DFT results

crystal & system & functional & remark & ground-state q$_{Bader}$(C) [e] & final-state partial charge on C from Bader analysis, including the charge of the core hole [e] & extra electrons in the adsorbate's Bader volumes with the core hole relative to the ground state (overestimate of charge transfer) \\
\hline
non-crystalline SiO$_2$ carrying 4.1 OH per nm² of surface & C atom (in C3H6O; bonded to 3 H and C; C-C 1.51 Å) of reacted acetone (inserted into a surface Si-O bond), adsorbed at an areal density of 0.69/nm² & r²SCAN on r²SCAN+rVV10 geometries & one small patch, and a learned potential made the glass; the surface is metastable, as it has a lower form; other products may be lower & 0.07 & -1.11 & 0.17 \\